According to r2SCAN+rVV10, monoclinic NiAsS4 in C2/m has a density of states within about 0.2 eV of the Fermi energy of 0.553 states/eV per atom.